First-principles data

formula  symmetry  case  theory  remark  result
Si  Fd-3m  Ir_Si at a 60-degree perfect dislocation, Burgers vector 1/2⟨110⟩, line along ⟨110⟩, glide plane (111), core structure: glide set, with a 5/7 ring and its core atoms paired along the line, one defect per 15.4 Å of line  HSE06 on r²SCAN geometries  the same calculation in r2SCAN missed its lab check  E<sub>b</sub> to the dislocation (E<sub>b</sub> > 0 attractive), E<sub>F</sub> at midgap, q<sub>core</sub> = -1, q<sub>bulk</sub> = +1 1.17 eV; defect–dislocation binding energy for q = 0, positive for attraction 1.07 eV; defect–dislocation binding energy for q = -1, positive for attraction 1.55 eV
SiC  F-43m  vanadium on the silicon sublattice at the Si-core Lomer dislocation, Burgers vector 1/2⟨110⟩, line along ⟨110⟩, glide plane (001), core structure: 5/7 ring, one defect per 12.3 Å of line  r2SCAN  this method missed its lab check in Si; the crystal between the cell's cores is strongly sheared  E<sub>b</sub> to the dislocation (E<sub>b</sub> > 0 attractive), E<sub>F</sub> − E<sub>VBM</sub> = 0.34 eV 0.67 eV; E<sub>b</sub> to the dislocation (E<sub>b</sub> > 0 attractive), E<sub>F</sub> − E<sub>VBM</sub> = 1.66 eV 1.17 eV
GaAs  F-43m  germanium on the gallium sublattice at the Ga core of an undissociated 60° perfect dislocation, Burgers vector 1/2⟨110⟩, line along ⟨110⟩, glide plane (111), core structure: glide set, with a 5/7 ring and a single period, one defect per 16.0 Å of line  HSE06 on r²SCAN geometries  the same calculation in r2SCAN missed its lab check in Si; includes the potential of a charged line, which depends on the cell  E<sub>b</sub> to the dislocation (E<sub>b</sub> > 0 attractive), E<sub>F</sub> at midgap, q<sub>core</sub> = -1, q<sub>bulk</sub> = +1 0.63 eV; defect–dislocation binding energy for q = +1, positive for attraction 0.28 eV